Calculated properties

| crystal | space group | method | result |
|---|---|---|---|
| Li2IrGa3 | P-3m1 | DFT-PBEsol | logarithmic average phonon frequency ω_log 8.7 meV; λL (clean limit) 54 nm; clean-limit coherence length 98 nm; superconducting gap variation over the Fermi surface 34 %; λ⟨ω²⟩ 175 meV²; μ₀H_c(0 K) 47 mT |
| SrCd2Ge2 | I4/mmm | DFT-PBEsol | logarithmic average phonon frequency ω_log 8.0 meV; λL (clean limit) 61 nm; clean-limit coherence length 91 nm; superconducting gap variation over the Fermi surface 37 %; λ⟨ω²⟩ 119 meV² |
| Li2PdSi | F-43m | DFT-PBEsol | logarithmic average phonon frequency ω_log 19.4 meV; λL (clean limit) 31 nm; clean-limit coherence length 1438 nm; λ⟨ω²⟩ 330 meV² |
| KTl2 | Imma | DFT-PBEsol | logarithmic average phonon frequency ω_log 4.6 meV; λL (clean limit) 88 nm; clean-limit coherence length 92 nm; superconducting gap variation over the Fermi surface 23 %; λ⟨ω²⟩ 39 meV² |
| Heusler Cu2ZnAl | - | DFT-PBEsol | logarithmic average phonon frequency ω_log 13.1 meV; λ⟨ω²⟩ 101 meV² |
| LaPdH3 | Pm-3m | DFT-PBEsol | logarithmic average phonon frequency ω_log 19.8 meV; λ⟨ω²⟩ 833 meV² |
| MgZrHg6 | Fm-3m | DFT-PBEsol | logarithmic average phonon frequency ω_log 7.0 meV; λL (clean limit) 52 nm; clean-limit coherence length 507 nm; superconducting gap variation over the Fermi surface 53 %; λ⟨ω²⟩ 53 meV² |
| SrLaCu2Sb2 | P-3m1 | DFT-PBEsol | logarithmic average phonon frequency ω_log 10.7 meV; λ⟨ω²⟩ 40 meV² |
| AgAu5 | P4/mmm | DFT-PBEsol | logarithmic average phonon frequency ω_log 9.5 meV; λ⟨ω²⟩ 20 meV² |
| Mg4Rh2H11 | P4mm | DFT-PBEsol | logarithmic average phonon frequency ω_log 62.6 meV; λL (clean limit) 73 nm; clean-limit coherence length 49 nm; superconducting gap variation over the Fermi surface 20 %; λ⟨ω²⟩ 6741 meV² |
| Li7Rh | Fm-3m | DFT-PBEsol | logarithmic average phonon frequency ω_log 15.1 meV; λL (clean limit) 50 nm; clean-limit coherence length 3188 nm; λ⟨ω²⟩ 223 meV² |
| NbBeSi | P63/mmc | DFT-PBEsol | logarithmic average phonon frequency ω_log 22.4 meV; λL (clean limit) 45 nm; clean-limit coherence length 1682 nm; λ⟨ω²⟩ 369 meV² |
| CaAlSi | P63/mmc | DFT-PBEsol | logarithmic average phonon frequency ω_log 12.7 meV; λL (clean limit) 59 nm; clean-limit coherence length 149 nm; superconducting gap variation over the Fermi surface 84 %; λ⟨ω²⟩ 210 meV² |
| ErPt2B2C | I4/mmm | DFT-PBEsol | logarithmic average phonon frequency ω_log 15.1 meV; λL (clean limit) 58 nm; clean-limit coherence length 17 nm; superconducting gap variation over the Fermi surface 45 %; λ⟨ω²⟩ 1548 meV² |
| AgSe2 | Pnnm | DFT-PBEsol | logarithmic average phonon frequency ω_log 8.7 meV; λL (clean limit) 53 nm; clean-limit coherence length 412 nm; superconducting gap variation over the Fermi surface 67 %; λ⟨ω²⟩ 80 meV² |
| TlInBi | P63/mmc | DFT-PBEsol | logarithmic average phonon frequency ω_log 5.1 meV; λL (clean limit) 48 nm; clean-limit coherence length 138 nm; superconducting gap variation over the Fermi surface 29 %; λ⟨ω²⟩ 43 meV² |
| Ti2MoCd | P4/mmm | DFT-PBEsol | logarithmic average phonon frequency ω_log 18.6 meV; λL (clean limit) 60 nm; clean-limit coherence length 385 nm; superconducting gap variation over the Fermi surface 105 %; λ⟨ω²⟩ 217 meV²; clean-limit depairing current density 7 MA/cm² |
| BaIrSb | P213 | DFT-PBEsol | logarithmic average phonon frequency ω_log 8.7 meV; λ⟨ω²⟩ 30 meV² |
| AuBi2 | Pa-3 | DFT-PBEsol | logarithmic average phonon frequency ω_log 4.6 meV; λL (clean limit) 53 nm; clean-limit coherence length 351 nm; superconducting gap variation over the Fermi surface 37 %; λ⟨ω²⟩ 35 meV² |
| Ir2GaGe3 | P-4m2 | DFT-PBEsol | logarithmic average phonon frequency ω_log 6.7 meV; λL (clean limit) 58 nm; clean-limit coherence length 26 nm; superconducting gap variation over the Fermi surface 21 %; λ⟨ω²⟩ 209 meV² |
| Nb2ReOs | Fm-3m | DFT-PBEsol | logarithmic average phonon frequency ω_log 15.4 meV; λL (clean limit) 50 nm; clean-limit coherence length 29 nm; superconducting gap variation over the Fermi surface 46 %; λ⟨ω²⟩ 303 meV² |
| NbTcSb | F-43m | DFT-PBEsol | logarithmic average phonon frequency ω_log 14.6 meV; λL (clean limit) 62 nm; clean-limit coherence length 15 nm; superconducting gap variation over the Fermi surface 26 %; λ⟨ω²⟩ 351 meV² |
| LiRhBeGe | F-43m | DFT-PBEsol | logarithmic average phonon frequency ω_log 9.5 meV; λL (clean limit) 41 nm; clean-limit coherence length 38 nm; superconducting gap variation over the Fermi surface 19 %; λ⟨ω²⟩ 459 meV² |
| Pt2ZrAl | P63/mmc | DFT-PBEsol | logarithmic average phonon frequency ω_log 16.9 meV; λL (clean limit) 54 nm; clean-limit coherence length 1669 nm; λ⟨ω²⟩ 166 meV² |